Simulation summary

formula & symmetry & theory & Reuss bulk modulus at 300 K by r2SCAN [GPa] & observed \\
\hline
orthorhombic CaB2C6 & Fmm2 & r²SCAN, Reuss's bound at 300 K & 93.7 & - \\
trigonal ditantalum nitride & P-31m & r²SCAN, Reuss's bound at 300 K & 293.6 & Ta2N (phase not stated): bulk modulus 360 GPa \\
tetragonal TiTa2B2 & P4/mbm & r²SCAN, Reuss's bound at 300 K & 239.1 & - \\
trigonal SrMg2Bi2 & P-3m1 & r²SCAN+rVV10, Reuss's bound at 300 K & 36.3 & - \\